Relaxed structures from a DFT study of interstitial O near the interface of amorphous ZrO2 on amorphous Al2O3

They can include metastable forms and reference structures, such as a clean host or a free molecule. Learned potentials proposed many of the starting structures, and made any amorphous part.

A periodic cell (Al104O317Zr80, charge +2), relaxed in HSE06:
501
Lattice="11 11 0 -11 11 0 0 0 23.5601" pbc="T T T"
O 0.712 4.54 0.147
Al 3.275 7.19 0.083
O 0.716 15.54 0.138
Zr 1.221 20.493 0.101
Zr 0.022 6.591 0.155
Zr -0.034 17.524 0.242
Zr 1.103 9.485 0.405
Zr -6.336 13.227 0.401
Zr 4.625 13.295 0.42
O -1.416 3.107 0.504
O 6.798 7.112 0.522
O -3.954 7.245 0.536
O -8.682 11.215 0.475
O -1.366 14.072 0.539
O 3.884 16.385 0.496
O 3.729 5.476 0.563
O 2.32 11.155 0.603
Zr -2.867 12.783 0.786
Zr 8.09 12.868 0.756
O 9.044 10.752 1.027
O -0.929 8.29 1.068
Zr 7.787 8.721 1.086
Zr -2.99 8.907 1.065
Zr -6.575 10.018 1.067
Zr 4.439 10.053 1.055
O -1.428 18.813 1.122
O 1.645 7.582 1.257
O 4.348 7.855 1.439
O -2.471 10.926 1.415
O -6.729 7.778 1.45
O 1.174 18.848 1.463
O 0.936 2.043 1.617
O -3.56 4.993 1.619
O -3.553 15.953 1.595
O 0.863 12.921 1.684
O -4.761 9.788 1.76
O 6.339 9.987 1.752
Zr 5.334 5.817 1.855
O 10.101 11.014 1.945
O 0.052 20.99 1.939
Zr -5.632 5.755 1.974
O -6.689 12.026 1.997
O 4.358 12.115 1.992
O -6.001 14.656 1.958
O 5.043 14.662 2.03
O -0.761 5.872 2.119
Zr 0.024 3.881 2.168
Zr 0.001 14.76 2.213
O -0.703 16.723 2.176
O 0.77 9.809 2.402
O -8.086 9.836 2.528
O 7.081 12.519 2.505
O -4.074 12.621 2.518
O 3.337 9.912 2.734
Zr -8.819 11.79 2.727
Zr 2.078 11.601 2.8
Zr -0.507 18.974 2.98
O 1.605 4.332 3.126
Zr -0.348 8.047 3.071
O -2.552 8.943 3.114
O 8.402 9.03 3.09
O 1.632 15.27 3.107
O 6.676 6.719 3.33
Zr 2.976 7.961 3.261
Zr 2.877 18.892 3.261
Zr -2.708 5.34 3.434
O 3.932 6.174 3.36
O -4.376 6.672 3.411
Zr -3.611 10.807 3.406
Zr -2.74 16.284 3.399
O 3.866 17.116 3.366
O -1.492 3.619 3.574
Zr 7.313 10.758 3.648
Zr 5.204 13.36 3.593
Zr -5.763 13.451 3.592
O -1.525 14.549 3.601
O 1.267 7.071 3.886
O 1.165 18.078 3.969
O 3.323 12.574 4.145
O -7.666 12.681 4.112
O -1.966 11.67 4.231
O 9.043 11.725 4.223
O -4.069 14.9 4.213
O 6.96 14.891 4.214
O -1.666 17.93 4.333
O -1.611 6.959 4.385
O -9.967 11.694 4.373
O 5.975 9.498 4.488
O -4.911 9.605 4.482
O 0.986 11.73 4.49
Zr 2.685 5.031 4.634
Zr 2.692 15.914 4.635
O 4.446 14.881 4.706
O -6.566 14.968 4.686
O -0.163 19.979 4.825
Zr 7.434 7.919 4.876
Zr -3.53 7.965 4.887
O -7.531 8.474 5.034
O -0.077 8.947 4.964
O 6.512 12.358 5.021
Zr 8.392 13.499 5.003
O -4.507 12.438 5.08
Zr -2.643 13.465 5.052
O 3.425 8.396 5.165
Zr -0.593 10.806 5.549
Zr 10.404 10.824 5.488
O 8.396 9.695 5.598
O 1.852 3.409 5.66
O -3.458 5.966 5.697
O -2.462 9.568 5.714
O 1.822 14.364 5.679
O -3.496 16.971 5.682
Zr -8.67 12.404 5.961
Zr 2.34 12.378 5.999
Zr 5.862 15.739 6.008
Zr -5.175 15.758 6.017
Zr -0.02 18.148 5.982
Zr -0.102 7.155 6.098
Zr -6.216 9.463 6.149
O 1.605 5.941 6.175
Zr 4.745 9.413 6.217
O 1.656 16.904 6.158
O -0.943 1.93 6.259
O -0.772 5.164 6.287
O -6.868 11.428 6.288
O 4.155 11.393 6.341
O -0.976 12.917 6.281
O -0.751 16.217 6.299
O 4.155 5.907 6.483
O 4.192 16.901 6.469
O -3.238 3.451 6.681
O -4.504 8.326 6.651
O 6.506 8.298 6.664
O -9.736 10.861 6.721
O -3.236 14.496 6.687
O 1.283 10.849 6.791
Zr 0.761 4.12 7.217
O 4.929 14.237 7.205
O -6.095 14.262 7.198
Zr 0.763 15.126 7.239
O 1.117 19.089 7.385
Zr -2.462 5.226 7.53
O 1.102 8.097 7.472
O 9.914 10.433 7.523
Zr -5.272 12.414 7.492
Zr -2.472 16.285 7.511
Zr -3.192 9.717 7.589
Zr 7.817 9.68 7.572
O -1.08 10.476 7.609
O -3.231 11.823 7.637
O 7.766 11.798 7.644
Zr 5.72 12.377 7.551
O -1.64 18.346 7.609
Zr 2.857 6.897 7.714
O -1.574 7.265 7.663
Zr 2.898 17.882 7.698
O 1.607 2.297 7.895
O -7.23 8.731 7.928
O -5.188 10.356 7.913
O 1.604 13.313 7.928
O -4.533 5.267 7.969
O 3.763 8.723 8.002
O 5.832 10.317 7.969
O -4.549 16.292 7.978
Zr -1.452 1.603 8.236
Zr -1.442 12.619 8.263
O -0.966 3.716 8.406
O -0.958 14.733 8.41
Zr 0.74 20.875 8.425
O 1.567 5.427 8.548
Zr 0.74 9.883 8.485
O 1.575 16.447 8.545
O -6.974 12.005 8.895
O 4.03 11.996 8.935
Zr -5.87 15.234 9.047
Zr 5.138 15.221 9.045
O -4.82 13.424 9.238
O 6.188 13.411 9.265
O 4.132 17.051 9.442
O -0.02 0.7 9.486
O 4.113 6.05 9.46
O -2.629 9.243 9.473
O 8.386 9.28 9.483
Zr -6.678 10.037 9.535
O 0.013 11.75 9.531
O -2.363 16.595 9.531
O -2.376 5.565 9.555
Zr 4.321 10.03 9.588
O 3.245 3.633 9.764
O -8.795 10.43 9.757
O 2.203 10.438 9.818
Zr -8.717 12.785 9.776
Zr 2.261 12.784 9.807
O 3.253 14.637 9.755
Zr -1.524 7.427 9.919
Zr -1.528 18.455 9.895
O 0.083 19.703 10.003
O -2.031 2.173 10.102
O 0.06 8.71 10.054
O -2.039 13.193 10.118
O -5.227 8.516 10.168
O 5.779 8.511 10.197
O 2.291 7.388 10.28
O 2.321 18.395 10.265
Zr 2.159 5.327 10.495
Zr 2.183 16.323 10.484
O 0.848 3.725 10.638
Zr -1.38 4.048 10.62
O 0.867 14.734 10.649
Zr -1.379 15.077 10.62
O -5.153 10.961 10.671
O 5.826 10.956 10.732
O -0.357 6.064 11.096
Zr -6.511 7.287 11.094
Zr 4.49 7.268 11.105
Zr -5.379 12.892 11.121
Zr 5.602 12.894 11.145
O -5.388 15.047 11.076
O 5.607 15.047 11.079
O -0.363 17.075 11.09
Zr -3.703 9.622 11.188
Zr 7.3 9.621 11.195
Zr -0.797 0.847 11.45
O -7.341 9.129 11.432
O 3.657 9.102 11.457
Zr -0.798 11.874 11.475
O -7.288 12.593 11.451
O 3.689 12.625 11.47
O -2.54 7.856 11.588
Zr 1.554 8.934 11.582
O -2.537 18.853 11.578
Zr 1.562 19.94 11.552
O 1.304 1.434 11.719
O 1.292 12.454 11.764
O -2.763 11.339 11.922
O 8.244 11.336 11.919
O -2.738 4.461 12.131
O -2.739 15.48 12.123
O -0.809 2.724 12.241
O 3.259 5.917 12.206
O -4.816 6.568 12.195
O 6.185 6.568 12.207
O -0.809 13.761 12.247
O 3.262 16.925 12.198
Al -4.456 4.838 12.278
O -0.029 10.124 12.29
Al -4.457 15.836 12.284
O -0.03 21.106 12.279
Al 0.893 3.168 12.359
Al 0.896 14.195 12.377
Al -0.215 6.271 12.869
Al -8.261 12.211 12.912
Al 2.733 12.231 12.937
O -4.524 13.108 12.934
O 6.481 13.1 12.94
Al -0.214 17.288 12.86
O 1.141 7.455 13.011
O 1.149 18.467 12.993
Al -3.433 7.351 13.111
O -4.025 9.105 13.149
Al -3.424 18.351 13.115
O 0.695 4.777 13.207
O 7.005 9.103 13.162
O 0.698 15.802 13.223
O -8.885 10.474 13.412
O 2.12 10.481 13.417
O 2.21 2.877 13.542
Al -2.881 12.347 13.512
Al 8.125 12.329 13.51
O 2.215 13.907 13.562
O -1.884 6.315 13.682
O -1.878 17.323 13.687
Al 2.768 6.585 13.816
O -6.749 11.645 13.824
O 4.256 11.652 13.82
O 9.836 11.747 13.836
O -1.161 11.773 13.83
Al 2.762 17.59 13.809
O -4.369 4.626 14.038
O -4.361 15.637 14.046
Al -2.582 4.554 14.135
O -7.433 8.189 14.127
O 3.557 8.192 14.143
Al 0.329 10.689 14.06
Al -2.577 15.574 14.149
Al 0.322 21.67 14.068
O -2.344 2.82 14.438
Al -7.412 10.019 14.439
Al 3.592 10.025 14.437
Al -5.371 12.529 14.408
Al 5.639 12.523 14.413
O -2.341 13.838 14.439
O 4.4 5.873 14.658
O -3.961 11.462 14.704
O 7.041 11.452 14.709
O 4.393 16.863 14.659
Al 1.52 4.069 14.839
Al -4.141 9.689 14.825
Al 6.866 9.677 14.84
O -4.214 7.33 14.89
O 6.788 7.343 14.907
Al 1.52 15.095 14.855
O 0.845 1.186 15.094
Al -0.78 2.113 15.09
O 0.852 12.206 15.09
Al -0.775 13.137 15.088
O 1.957 5.813 15.245
Al -6.082 7.537 15.174
Al 4.914 7.544 15.188
Al -5.586 15.622 15.304
Al 5.415 15.614 15.302
O 1.951 16.842 15.262
O -5.811 9.496 15.427
O 5.186 9.5 15.427
O -0.194 9.651 15.389
O -0.196 20.647 15.42
O -0.176 3.826 15.485
O -0.174 14.85 15.506
O -5.765 13.823 15.559
O 5.241 13.81 15.573
O -2.773 9.179 15.82
O 8.221 9.181 15.862
O -2.574 5.205 15.964
O -7.936 10.792 15.964
O 3.078 10.822 15.956
O -2.574 16.216 15.984
Al -2.79 7.309 16.065
Al -2.804 18.317 16.103
O 2.379 3.175 16.169
Al -8.826 12.326 16.232
Al 2.181 12.348 16.232
O 2.382 14.201 16.181
O -1.023 7.082 16.372
O -1.032 18.09 16.41
Al -1.684 10.428 16.529
O -1.382 12.23 16.481
O 9.61 12.219 16.496
Al -0.772 5.178 16.603
Al 9.315 10.421 16.572
Al -0.766 16.201 16.637
Al 0.044 8.463 16.677
Al 0.038 19.468 16.712
O -6.671 7.364 16.837
O 4.316 7.353 16.846
Al 2.235 6.245 16.985
Al 2.243 17.261 17.001
O -5.168 15.881 17.066
O 5.85 15.885 17.056
Al -6.667 10.316 17.193
Al 4.333 10.323 17.187
O 1.615 7.921 17.331
Al -5.509 13.426 17.335
Al 5.5 13.414 17.348
O 1.609 18.928 17.366
Al -3.363 4.663 17.512
O 0.69 5.505 17.538
O 5.303 11.737 17.501
O -5.723 11.75 17.462
Al -3.383 15.684 17.52
O -3.763 13.866 17.552
O 7.242 13.852 17.572
O 0.7 16.53 17.582
O -3.635 7.148 17.655
Al -2.501 12.668 17.737
O -3.664 18.136 17.683
O -0.653 9.715 17.804
O -2.989 10.991 17.785
O 8.02 10.982 17.839
Al 8.509 12.66 17.765
O -8.575 12.542 17.945
O 2.451 12.554 17.942
O -0.656 20.707 17.856
Al 2.491 3.386 17.961
Al -5.373 7.629 17.97
Al 5.594 7.617 18.001
Al 2.517 14.392 17.972
O -1.451 4.355 18.102
O 3.157 5.171 18.063
O -1.425 15.392 18.137
O 3.166 16.192 18.083
O 5.51 9.34 18.183
O -5.467 9.351 18.198
O -8.046 10.072 18.414
O 2.955 10.087 18.393
Al 4.859 4.974 18.624
O -6.64 14.159 18.583
O 4.377 14.176 18.578
Al 4.875 15.989 18.608
Al 2.12 8.665 18.864
Al -4.111 10.247 18.871
Al 6.837 10.256 18.878
Al 2.09 19.672 18.899
O 1.121 3.56 19.14
Al 0.108 5.079 19.222
O 1.158 14.564 19.163
O -1.86 2.018 19.345
O -3.399 5.118 19.264
O -5.686 6.59 19.328
O -1.87 13.046 19.309
Al 0.127 16.049 19.254
O -3.405 16.117 19.269
O 5.275 6.572 19.359
Al -2.964 6.964 19.419
Al -0.321 10.388 19.41
Al -8.372 11.517 19.448
Al 2.652 11.521 19.448
Al -3.034 17.955 19.474
Al -0.371 21.376 19.488
O -1.234 6.818 19.624
O -3.296 8.862 19.645
O 7.59 8.845 19.689
O -1.311 17.882 19.728
Al -2.21 3.811 19.769
O 0.663 8.991 19.827
O -10.198 11.634 19.765
O 0.832 11.646 19.756
Al -2.208 14.825 19.768
O 0.649 19.987 19.901
O 1.12 6.241 20.176
O 3.025 7.941 20.165
O 3.006 18.913 20.183
O -4.309 11.426 20.26
O 6.645 11.422 20.278
O 1.056 17.23 20.3
Al 0.935 2.319 20.38
Al 0.964 13.318 20.404
O -5.694 15.416 20.435
O 5.3 15.443 20.431
O -8.31 13.005 20.484
O 2.72 13.02 20.481
Al 0.006 7.555 20.591
O -1.559 10.775 20.576
Al -7.077 14.216 20.581
Al 3.927 14.248 20.598
O -0.787 4.243 20.745
O -7.275 10.648 20.75
O 9.386 10.734 20.674
Al 8.229 12.23 20.72
Al -2.742 12.265 20.698
Al -0.047 18.568 20.667
O 3.705 10.658 20.762
O -0.772 15.206 20.756
Al 2.683 6.334 21.007
O -3.198 14.012 21.023
O 7.799 13.997 21.03
Al -5.218 6.082 21.091
O -3.703 6.997 21.129
Al 2.653 17.331 21.053
Al 5.673 6.07 21.173
O -3.791 17.968 21.194
Al -3.727 8.728 21.348
Al -7.004 8.906 21.3
O 2.968 4.554 21.351
Al 7.168 8.71 21.386
Al 3.916 8.906 21.384
Al -5.737 11.285 21.424
Al 5.227 11.302 21.449
O 2.945 15.568 21.396
O -5.323 9.382 21.611
O -5.981 13.21 21.598
O 5.02 13.269 21.63
O 5.601 9.396 21.723
Al -4.656 14.441 21.792
Al 6.356 14.486 21.798
O -6.604 6.963 21.87
O 4.293 6.973 21.937
O 0.433 2.456 22.105
O 0.443 13.41 22.123
O 0.021 8.072 22.297
Al -1.484 10.617 22.324
O 0.048 19.101 22.397
Al -0.672 3.892 22.55
O -4.56 5.092 22.513
Al 9.421 10.584 22.473
O -2.536 12.012 22.48
O 8.331 11.977 22.517
O -2.631 9.299 22.607
Al -0.668 14.842 22.567
O -4.654 16.026 22.562
O 1.933 6.384 22.663
O 8.243 9.245 22.677
O 2.033 17.458 22.812
O -10.897 10.912 22.898
O -1.602 5.522 22.972
O -7.803 8.923 23.003
O 3.078 8.966 23.048
O -1.631 16.477 22.968
Al 2.49 4.6 23.116
O 0.038 10.957 23.1
O -5.922 11.312 23.219
O 5.056 11.405 23.231
Al 2.493 15.58 23.164
Al 1.332 1.63 23.446
O 2.813 2.837 23.427
Al -3.276 5.715 23.539
Al 1.258 12.539 23.514
O -4.424 13.673 23.465
O 2.747 13.807 23.486
O 6.58 13.778 23.502
Al -3.316 16.66 23.513
Al 3.594 18.099 23.491

A periodic cell (Al104O317Zr80, charge +1, net moment 1 μB), relaxed in HSE06:
501
Lattice="11 11 0 -11 11 0 0 0 23.5601" pbc="T T T"
Al -3.282 5.692 0
O 0.714 4.533 0.137
Zr 0.002 6.577 0.149
Al 3.248 7.19 0.085
O 0.713 15.564 0.126
Zr 1.235 20.508 0.08
Zr -0.019 17.573 0.205
Zr 1.065 9.488 0.411
O -8.678 11.257 0.38
Zr -6.28 13.27 0.414
O -1.388 3.049 0.537
O -3.934 7.246 0.513
Zr 4.627 13.275 0.45
O -1.371 14.095 0.52
O 3.869 16.403 0.497
O 3.72 5.488 0.557
O 6.859 7.179 0.565
O 2.286 11.156 0.593
Zr -2.851 12.779 0.781
Zr 8.108 12.76 0.814
Zr -6.556 10.039 1.041
Zr 4.384 10.028 1.043
O -0.952 8.28 1.057
Zr 7.883 8.841 1.087
Zr -2.999 8.91 1.068
O -1.284 18.971 1.14
O 1.607 7.577 1.256
O -6.71 7.8 1.423
O 4.301 7.836 1.441
O -2.457 10.929 1.405
O 8.481 10.878 1.41
O 1.221 18.907 1.435
O 0.998 2.109 1.625
O -3.579 4.994 1.642
O -3.56 15.978 1.601
O 0.831 12.924 1.666
O -4.756 9.803 1.765
O 6.186 9.819 1.79
Zr 5.332 5.864 1.864
Zr -5.644 5.735 1.973
O -6.692 12.069 1.981
O 4.3 12.107 2.009
O -5.982 14.686 1.969
O 5.002 14.676 2.038
O 0.502 21.486 1.987
O -0.767 5.868 2.116
Zr -0.028 3.884 2.177
Zr -0.023 14.76 2.189
O -0.713 16.753 2.16
O 0.716 9.819 2.39
O -8.012 9.887 2.508
O -4.089 12.624 2.48
O 6.945 12.633 2.593
O 3.272 9.901 2.728
Zr -8.783 11.84 2.728
Zr 2.064 11.616 2.793
O -0.258 20.967 2.877
Zr -0.381 8.053 3.063
O -2.547 8.954 3.115
O 1.614 15.234 3.079
Zr -0.463 18.759 3.062
O 1.556 4.334 3.156
O 8.309 8.89 3.152
Zr 2.926 18.917 3.213
O 3.879 6.168 3.345
Zr 2.941 7.954 3.262
O 6.587 6.622 3.428
O -4.377 6.691 3.409
Zr -3.619 10.827 3.421
Zr 7.33 10.763 3.392
Zr -2.798 16.261 3.424
O 3.898 17.139 3.367
Zr -2.745 5.325 3.475
O -1.541 3.58 3.575
Zr 5.156 13.403 3.644
Zr -5.75 13.469 3.601
O -1.537 14.546 3.588
O 1.305 17.916 3.843
O 1.231 7.086 3.913
O -7.626 12.7 4.145
O -1.951 11.688 4.213
O 3.288 12.591 4.156
O 8.955 11.608 4.305
O -4.063 14.872 4.261
O 6.921 14.922 4.253
O -1.621 6.959 4.387
O -9.921 11.71 4.409
O -1.679 17.829 4.384
O -4.915 9.6 4.476
O 0.964 11.743 4.481
Zr 2.672 5.019 4.624
O 6.077 9.623 4.552
Zr 2.592 16.011 4.597
O -6.555 14.995 4.688
O 4.375 14.958 4.699
Zr 7.419 7.933 4.91
Zr -3.533 7.975 4.876
O -7.539 8.518 5.006
O -0.095 8.955 4.963
O -4.47 12.395 5.027
Zr 8.338 13.453 5.037
O -0.032 19.792 4.957
O 3.468 8.414 5.136
Zr -2.624 13.457 5.068
O 6.412 12.495 5.175
Zr 10.458 10.725 5.452
Zr -0.599 10.807 5.547
O 1.87 3.406 5.676
O -3.465 5.97 5.691
O 8.609 9.408 5.745
O -2.483 9.603 5.702
O 1.798 14.409 5.672
O -3.509 16.968 5.778
Zr -8.659 12.399 5.979
Zr 2.309 12.41 5.992
Zr -5.192 15.78 6.048
Zr 5.791 15.805 5.995
Zr -0.083 7.158 6.078
Zr -6.225 9.454 6.147
O -0.925 1.894 6.219
O 1.624 5.946 6.179
Zr 4.754 9.46 6.2
O 1.585 16.935 6.207
Zr -0.141 18.131 6.185
O -0.758 5.178 6.285
O -6.846 11.424 6.297
O -0.974 12.912 6.302
O -0.803 16.14 6.333
O 4.113 11.428 6.359
O 4.167 5.925 6.514
O 4.159 16.976 6.472
O -4.506 8.322 6.646
O -3.185 3.442 6.71
O 6.473 8.333 6.692
O -9.711 10.826 6.727
O -3.262 14.433 6.736
O 1.267 10.859 6.782
Zr 0.774 4.13 7.217
O -6.111 14.249 7.209
O 4.906 14.286 7.186
Zr 0.751 15.118 7.25
Zr 5.75 12.423 7.439
Zr -2.466 5.23 7.509
O 1.109 8.103 7.463
O 9.946 10.464 7.547
Zr -5.277 12.403 7.515
O 1.101 19.085 7.497
Zr -3.195 9.701 7.588
Zr 7.821 9.707 7.583
O -1.086 10.467 7.611
O 7.796 11.803 7.574
Zr -2.503 16.197 7.573
Zr 2.866 6.912 7.73
O -1.578 7.286 7.655
O -3.24 11.805 7.651
Zr 2.861 17.898 7.74
O -1.575 18.238 7.726
O 1.602 2.291 7.899
O -7.244 8.742 7.939
O -5.188 10.344 7.931
O 1.606 13.314 7.931
O -4.543 5.291 7.951
O 3.766 8.747 7.993
O 5.827 10.383 7.954
O -4.565 16.259 8.03
Zr -1.419 1.606 8.189
Zr -1.459 12.601 8.281
O -0.939 3.716 8.396
Zr 0.74 9.887 8.475
O -0.971 14.705 8.454
Zr 0.746 20.892 8.456
O 1.566 5.439 8.554
O 1.553 16.432 8.575
O -6.989 11.993 8.896
O 4.038 12.032 8.97
Zr 5.145 15.23 9.027
Zr -5.902 15.208 9.07
O 6.203 13.425 9.21
O -4.835 13.406 9.261
O 4.128 17.051 9.447
O 0.023 0.734 9.493
O -2.368 5.56 9.539
O 4.106 6.044 9.467
O -2.626 9.244 9.479
O 8.382 9.249 9.472
Zr -6.678 10.03 9.543
O -0.001 11.74 9.538
Zr 4.327 10.057 9.564
O -2.391 16.556 9.593
O 3.216 3.632 9.783
O -8.79 10.425 9.8
O 2.204 10.445 9.808
Zr -8.734 12.774 9.784
Zr 2.272 12.785 9.811
O 3.261 14.641 9.767
Zr -1.519 7.427 9.903
Zr -1.515 18.422 9.933
O 0.062 8.713 10.048
O 0.071 19.712 10.039
O -2.02 2.163 10.077
O -2.054 13.17 10.145
O -5.223 8.507 10.171
O 5.778 8.515 10.184
O 2.296 7.4 10.268
O 2.317 18.387 10.268
Zr 2.138 5.336 10.501
Zr 2.186 16.309 10.498
O 0.832 3.725 10.641
Zr -1.378 4.034 10.597
Zr -1.381 15.052 10.643
O -5.157 10.95 10.686
O 5.837 10.954 10.734
O 0.869 14.721 10.665
O -0.343 6.067 11.082
Zr -6.506 7.276 11.097
Zr 4.486 7.28 11.094
Zr -5.376 12.877 11.149
Zr 5.591 12.896 11.08
O -5.403 15.029 11.097
O 5.624 15.05 11.056
O -0.36 17.061 11.112
Zr -3.701 9.612 11.188
Zr 7.3 9.612 11.189
Zr -0.793 0.847 11.437
O -7.333 9.111 11.446
O 3.657 9.114 11.449
Zr -0.8 11.86 11.483
O -7.289 12.589 11.456
O 3.69 12.634 11.485
O -2.537 7.846 11.583
Zr 1.559 8.941 11.572
O -2.539 18.851 11.597
Zr 1.565 19.936 11.56
O 1.302 1.439 11.734
O 1.291 12.441 11.773
O -2.765 11.326 11.937
O 8.258 11.32 11.907
O -2.726 4.464 12.124
O -0.819 2.717 12.234
O 3.254 5.928 12.202
O -4.812 6.561 12.194
O 6.18 6.564 12.201
O -2.745 15.461 12.15
O 3.266 16.924 12.208
Al -4.445 4.829 12.264
O -0.032 10.113 12.295
O -0.807 13.745 12.268
Al -4.464 15.834 12.287
O -0.022 21.111 12.283
Al 0.883 3.169 12.361
Al 0.898 14.18 12.388
Al -0.218 6.274 12.856
Al -8.261 12.216 12.917
Al 2.735 12.225 12.94
O 6.477 13.092 12.894
Al -0.212 17.279 12.88
O 1.141 7.456 13.004
O -4.519 13.098 12.956
O 1.149 18.46 13.008
Al -3.43 7.345 13.108
Al -3.436 18.348 13.12
O 0.686 4.779 13.205
O -4.02 9.095 13.152
O 6.982 9.1 13.157
O 0.699 15.791 13.232
O -8.88 10.477 13.412
O 2.118 10.474 13.417
O 2.206 2.884 13.545
Al -2.88 12.334 13.524
Al 8.124 12.334 13.484
O 2.219 13.9 13.569
O -1.882 6.316 13.681
O -1.881 17.318 13.694
Al 2.763 6.589 13.811
O -6.749 11.648 13.833
O 4.249 11.648 13.831
O 9.833 11.748 13.835
O -1.164 11.759 13.843
Al 2.762 17.591 13.814
O -4.363 4.628 14.026
O -4.37 15.634 14.049
Al -2.577 4.554 14.122
O -7.439 8.191 14.141
O 3.556 8.191 14.143
Al 0.331 10.681 14.062
Al -2.584 15.561 14.142
Al 0.322 21.675 14.057
O -2.349 2.82 14.428
Al -7.415 10.019 14.44
Al 3.589 10.021 14.438
Al -5.368 12.521 14.427
Al 5.638 12.535 14.377
O -2.345 13.828 14.453
O 4.392 5.873 14.659
O -3.96 11.451 14.719
O 7.037 11.463 14.688
O 4.396 16.871 14.662
Al 1.517 4.07 14.839
Al -4.138 9.677 14.829
Al 6.858 9.693 14.826
O -4.214 7.33 14.895
O 6.783 7.329 14.901
Al 1.524 15.086 14.859
O 0.844 1.186 15.095
Al -0.787 2.111 15.083
O 0.853 12.2 15.09
Al -0.774 13.13 15.091
O 1.952 5.815 15.241
Al -6.083 7.54 15.18
Al 4.914 7.544 15.184
Al -5.592 15.623 15.304
Al 5.421 15.62 15.29
O 1.957 16.833 15.262
O -5.81 9.496 15.431
O 5.187 9.499 15.425
O -0.192 9.644 15.39
O -0.196 20.639 15.395
O -0.18 3.823 15.482
O 5.24 13.82 15.542
O -0.171 14.84 15.508
O -5.771 13.826 15.562
O -2.769 9.173 15.825
O 8.218 9.18 15.835
O -2.573 5.202 15.961
O -7.94 10.789 15.965
O 3.063 10.804 15.958
O -2.574 16.211 15.978
Al -2.79 7.303 16.067
Al -2.806 18.313 16.089
O 2.377 3.178 16.169
Al -8.824 12.327 16.231
Al 2.181 12.34 16.233
O 2.385 14.193 16.184
O -1.022 7.077 16.375
O -1.032 18.087 16.395
Al -1.682 10.424 16.53
Al 9.31 10.418 16.545
O -1.377 12.224 16.488
O 9.605 12.215 16.489
Al -0.771 5.175 16.603
Al -0.767 16.196 16.627
Al 0.044 8.458 16.676
Al 0.044 19.463 16.686
O -6.669 7.37 16.845
O 4.32 7.359 16.844
Al 2.235 6.242 16.981
O 5.848 15.884 17.049
Al 2.242 17.253 17
O -5.165 15.88 17.063
Al -6.659 10.313 17.186
Al 4.331 10.324 17.181
O 1.614 7.917 17.328
Al -5.51 13.43 17.335
Al 5.491 13.422 17.319
O 1.614 18.926 17.347
O -5.726 11.755 17.438
Al -3.366 4.655 17.503
O 0.695 5.496 17.533
O 5.285 11.749 17.462
O 7.236 13.85 17.54
O -3.761 13.859 17.548
Al -3.38 15.673 17.509
O 0.697 16.527 17.571
O -3.635 7.147 17.656
Al -2.499 12.662 17.739
Al 8.49 12.65 17.748
O -3.663 18.146 17.671
O -0.651 9.71 17.804
O -2.985 10.984 17.792
O 8.008 10.971 17.817
O -0.651 20.708 17.82
O -8.564 12.544 17.944
O 2.444 12.546 17.944
Al 2.498 3.388 17.962
Al -5.371 7.629 17.977
Al 5.598 7.629 17.998
Al 2.52 14.384 17.976
O -1.443 4.359 18.106
O 3.164 5.173 18.058
O -1.426 15.385 18.126
O 3.165 16.19 18.085
O -5.458 9.354 18.202
O 5.513 9.353 18.183
O -8.037 10.076 18.41
O 2.956 10.084 18.395
Al 4.867 4.983 18.622
O -6.631 14.165 18.588
O 4.378 14.173 18.563
Al 4.877 15.982 18.61
Al 2.113 8.665 18.861
Al -4.096 10.234 18.885
Al 6.852 10.245 18.887
Al 2.104 19.669 18.88
O 1.13 3.555 19.139
Al 0.108 5.066 19.217
O 1.148 14.559 19.156
Al 0.127 16.05 19.242
O -1.889 2.032 19.324
O -3.404 5.106 19.253
O -5.679 6.583 19.33
O -1.864 13.052 19.308
O -3.406 16.116 19.251
O 5.278 6.583 19.355
Al -2.972 6.947 19.42
Al -0.322 10.384 19.412
Al -8.355 11.523 19.447
Al -0.347 21.383 19.435
Al 2.653 11.517 19.451
Al -3.032 17.949 19.461
O -1.243 6.793 19.625
O -3.296 8.844 19.659
O 7.585 8.827 19.689
O -1.303 17.87 19.69
Al -2.212 3.813 19.773
O 0.654 8.981 19.825
O -10.185 11.638 19.767
O 0.833 11.639 19.763
Al -2.204 14.833 19.76
O 0.654 19.989 19.863
O 1.115 6.236 20.164
O 3.019 7.941 20.158
O 3.017 18.92 20.171
O -4.306 11.434 20.251
O 6.64 11.419 20.276
O 1.077 17.231 20.261
Al 0.948 2.324 20.391
Al 0.966 13.315 20.4
O -5.685 15.431 20.438
O 5.298 15.434 20.431
O -8.295 13.012 20.486
O 2.721 13.023 20.472
Al -0.006 7.542 20.585
O 9.367 10.739 20.563
O -1.57 10.777 20.564
Al -7.065 14.227 20.586
Al 3.932 14.245 20.609
Al -0.036 18.56 20.622
O -7.252 10.662 20.739
Al -2.744 12.276 20.692
Al 8.214 12.254 20.706
O -0.773 4.196 20.756
O 3.697 10.657 20.767
O -0.779 15.236 20.753
Al 2.676 6.34 20.997
O -3.195 14.027 21.013
O 7.79 14.007 21.032
Al 2.662 17.332 21.043
Al -5.221 6.057 21.102
O -3.706 6.971 21.132
Al 5.664 6.081 21.176
O -3.787 17.949 21.186
O 2.969 4.566 21.338
Al -6.994 8.915 21.286
Al -3.731 8.701 21.363
Al 7.154 8.685 21.386
Al 3.905 8.904 21.384
Al -5.721 11.302 21.427
O 2.944 15.568 21.394
Al 5.222 11.299 21.457
O -5.316 9.385 21.615
O -5.961 13.231 21.598
O 5.018 13.252 21.628
O 5.595 9.387 21.707
Al -4.641 14.472 21.794
O -6.6 6.96 21.861
O 4.284 6.981 21.932
Al 6.361 14.45 21.851
O 0.462 2.419 22.126
O 0.437 13.424 22.113
O -0.014 8.05 22.288
Al 9.39 10.547 22.315
Al -1.502 10.615 22.312
O 0.063 19.066 22.337
O -4.576 5.07 22.538
O -2.544 12.017 22.469
O 8.393 11.977 22.488
Al -0.68 3.847 22.579
O 8.278 9.224 22.622
O -2.641 9.301 22.606
Al -0.667 14.871 22.561
O -4.662 16.055 22.579
O 1.919 6.391 22.65
O 2.037 17.467 22.795
O -1.616 5.477 22.983
O -7.793 8.938 22.974
O 3.051 8.958 23.041
O -1.633 16.522 22.979
O -0.043 21.778 22.966
Al 2.494 4.632 23.109
O 0.022 10.954 23.075
O -5.871 11.347 23.22
O 5.049 11.382 23.24
Al 2.493 15.582 23.163
O 2.874 2.892 23.42
Al 1.439 1.752 23.477
Al 1.254 12.55 23.503
O -4.386 13.708 23.458
O 6.571 13.713 23.523
O 2.746 13.809 23.483
Al -3.321 16.711 23.527
Al 3.594 18.112 23.48
